{"compound": "PrScO3", "space_group": "Pnma", "method": "HSE06", "remark": "4f levels left out", "calculated smallest valence-to-conduction band separation at the same k-point [eV]": 6.09, "experimental value": "band gap = 4.74 eV"}
{"compound": "LiMoOBr2F3", "space_group": "P-1", "system": "(1-20) surface", "method": "r2SCAN+rVV10", "γ_surf [J m-2]": 0.17}
{"compound": "In1 Sb1 Ta6", "space_group": "Pm-3", "method": "r2SCAN", "shear elastic modulus [GPa]": 42, "Young's modulus of elasticity [GPa]": 119}
{"compound": "N1 W2", "space_group": "P6_3/mmc", "method": "the Boltzmann equation for a metal (on r2SCAN's electron-phonon coupling, with PBEsol's spin-orbit correction)", "conduction-electron mean free path at room temperature calculated with r2SCAN plus any correction for spin-orbit interaction [nm]": 4.7, "electron-phonon resistivity ρ_e-ph at room temperature [μΩ-cm]": 24.87, "r2SCAN square-wire resistivity ρ (w = 8 nm, T = 300 K, any SOC correction included) [μΩ-cm]": 33.1, "Drude relaxation time at room temperature (r2SCAN, with any spin-orbit correction) [fs]": 8.5, "maximum-to-minimum directional resistivity ratio from r2SCAN with any spin-orbit coupling correction": 1.29, "phonon-limited resistivity at room temperature along the most conductive direction (r2SCAN, with any spin-orbit correction) [μΩ-cm]": 23.03, "experimental value": "N1 W2 (β, Fm-3m): resistivity = 71 μΩ cm (298 K)"}
{"compound": "B10 Mg7 O2", "space_group": "R-3m", "system": "spin-orbit: if heavy", "method": "r2SCAN with the coupling to phonons", "γ (r2SCAN, with SOC correction if any) [mJ/(mol K²)]": 10.50}
{"compound": "orthorhombic NiGe", "space_group": "Pnma", "system": "(011) surface, no spin", "method": "r2SCAN", "γ_surf [J m-2]": 1.32}
{"compound": "Hf1 Os2 Zr1", "space_group": "Fm-3m", "system": "spin-orbit: if heavy", "method": "the bands' velocities (r2SCAN, with PBEsol's spin-orbit correction)", "r2SCAN plasma energy including any spin-orbit correction [eV]": 3.96}
{"compound": "Ag2 Mg1 Se4 Si1", "space_group": "I-42m", "method": "r2SCAN+rVV10", "shear elastic modulus [GPa]": 14, "Young's modulus of elasticity [GPa]": 38}
{"compound": "B6 Mg4 O12 S1", "space_group": "I-43m", "method": "r2SCAN", "ΔE_f [eV/atom]": -2.68}
{"compound": "Fe6 Ge1 Sb4 Ta5", "space_group": "R3m", "method": "r2SCAN+DMFT at 600 K with a fixed double counting, paramagnetic, with an assumed rate for phonons", "DMFT resistivity at 600 K [μΩ-cm]": 2497}
{"compound": "Sr2N", "space_group": "R-3m", "method": "r2SCAN", "shear elastic modulus [GPa]": 11, "Young's modulus of elasticity [GPa]": 29}
{"compound": "Cu6 Nb1 Ta1 Te8", "space_group": "F-43m", "system": "temperature: 900, bands: hse06, carriers: electrons, doping: 19", "method": "perturbation theory (r2SCAN)", "electronic dielectric constant supplied to AMSET": 8.7}
{"compound": "B1 Hf1 In1 Ir6", "space_group": "P4/nmm", "method": "r2SCAN", "magnetic moment [Bohr magnetons per atom]": 0.00}
{"compound": "Co2 Si3 Te3", "space_group": "R-3", "method": "HSE06", "calculated smallest valence-to-conduction band separation at the same k-point [eV]": 1.39}
{"compound": "As1 Ba3 N1", "space_group": "Pnma", "method": "r2SCAN+rVV10", "mean atomic volume [Å³/atom]": 30.9}
{"compound": "Si4 Ti5(120) slab", "space_group": "Pnma", "method": "r2SCAN", "E_vac − E_F [eV]": 4.01}
{"compound": "Pt2GeO6", "space_group": "Pnnm", "method": "r2SCAN", "K_0 [GPa]": 239}
{"compound": "Bi1 Sb3 Zn2", "space_group": "P4_1", "system": "temperature: 300", "method": "r2SCAN", "maximum directional lattice thermal conductivity at room temperature from the Boltzmann transport equation with r2SCAN [W/(m K)]": 4.75, "isotopically pure average lattice thermal conductivity at room temperature (r2SCAN, BTE) [W/(m K)]": 4.41, "four-phonon scattering fraction for heat-carrying modes at room temperature from the Boltzmann transport equation with r2SCAN [%]": 9.0, "phonon mean free path at 50% cumulative lattice thermal conductivity at room temperature (BTE, r2SCAN) [nm]": 196.7, "aa component of the lattice thermal conductivity tensor at room temperature (BTE with r2SCAN force constants) [W/(m K)]": 4.75, "lattice thermal cond. κ_latt ∥ b (T = 300 K, r2SCAN, Boltzmann eq.) [W/(m K)]": 4.75}
{"compound": "Ag1 La1 P4 S12 Sn2", "space_group": "P1", "method": "r2SCAN", "K_0 [GPa]": 25}
{"compound": "Al1 F1 O4 Se1", "space_group": "C2/c", "method": "a calculation of effective masses (r2SCAN on HSE06's structure, without spin-orbit coupling)", "electron density-of-states effective mass [mₑ]": 0.57, "hole density-of-states effective mass [mₑ]": 3.33, "⟨m_h*⟩ [mₑ]": 3.19, "minimum energy separation to the next conduction band for states near the CBM [eV]": 0.84, "m*_e along the lightest axis [mₑ]": 0.51, "electron effective mass in the heaviest direction [mₑ]": 0.66}
{"compound": "Ga2 Mg1 O4", "space_group": "P2_13", "method": "G0W0@r2SCAN", "minimum over k of E_c(k) − E_v(k) in r2SCAN-based G0W0 [eV]": 5.47, "smallest vertical gap minus band gap by single-shot GW on r2SCAN orbitals [eV]": 0.04}
{"compound": "Ge1 Sb4 Se4", "space_group": "P-3m1", "method": "r2SCAN+rVV10", "magnetic moment [Bohr magnetons per atom]": 0.00}
{"compound": "K1 Mo1 O6 V1", "space_group": "Cm", "method": "r2SCAN+rVV10", "ΔE_f [eV/atom]": -2.29}
{"compound": "O9 Ti3 Y2", "space_group": "P2_1/c", "method": "r2SCAN", "K_0 [GPa]": 183}
{"compound": "Ca1 Cu1 Hf3 Pt3 Sb1 Sn3", "space_group": "R3m", "method": "r2SCAN", "density [g/cm3]": 10.94, "energy relative to competing phases [meV atom⁻¹]": 67, "cohesive energy of the solid [eV/atom]": 5.49}
{"compound": "In2 P1 Sb1", "space_group": "I-42d", "method": "HSE06", "ΔE_f [eV/atom]": -0.26}
{"compound": "Al3 Ti2 Zn1", "space_group": "Cmmm", "system": "spin-orbit: if heavy", "method": "r2SCAN", "r2SCAN square-wire resistivity ρ (w = 8 nm, T = 300 K, any SOC correction included) [μΩ-cm]": 23.8}
{"compound": "PtSe", "space_group": "P42/mmc", "system": "temperature: 300", "method": "Boltzmann equation in r2SCAN", "average lattice thermal conductivity at room temperature (r2SCAN) [W/(m K)]": 37.9, "worst-direction phonon thermal conductivity k_ph at room temperature (Boltzmann transport, r2SCAN) [W/(m K)]": 34.51, "highest-to-lowest directional ratio of lattice thermal conductivity κ_l at room temperature obtained by solving the BTE with r2SCAN force constants": 1.15, "mean phonon Γ/ω at room temperature (r2SCAN BTE) [%]": 0.34, "off-diagonal share of the lattice thermal conductivity at room temperature from r2SCAN Boltzmann transport [%]": 0.20}
{"compound": "KGaTe2", "space_group": "I4/mcm", "method": "DD-RSH-CAM with spin-orbit coupling", "calculated minimum direct energy gap less the fundamental gap with the dielectric-dependent range-separated hybrid DD-RSH-CAM [eV]": 0.41}
{"compound": "Al1 Be1 Sb1 Te1", "space_group": "R3m", "system": "temperature: 300", "method": "Boltzmann equation in PET-MAD, on a structure that the potential relaxed and DFT didn't", "average phonon thermal conductivity at room temperature from Boltzmann transport with an ML potential [W/(m K)]": 31.27, "highest principal lattice thermal conductivity at room temperature from the Peierls–Boltzmann equation with a machine-learned force field [W/(m K)]": 35.12, "min. principal κ_L (300 K, BTE, MLIP) [W/(m K)]": 29.35, "ratio of κ_L along the most conductive direction to that along the least conductive at room temperature (Boltzmann transport, ML interatomic potential)": 1.20, "MLIP-BTE average κ_lat at room temperature with no isotope scattering [W/(m K)]": 34.01, "average fractional linewidth Γ/ω at room temperature from the phonon BTE with an ML potential [%]": 0.59}
{"compound": "Pb3LaTiNb3O14", "space_group": "P1", "method": "r2SCAN", "shear elastic modulus [GPa]": 44, "Young's modulus of elasticity [GPa]": 119}
{"compound": "O3 P2", "space_group": "P2_1/c", "method": "r2SCAN+rVV10", "ΔE_f [eV/atom]": -1.65, "experimental value": "P4O6 (P21/m): formation enthalpy = -1640.1 kJ/mol (298 K)"}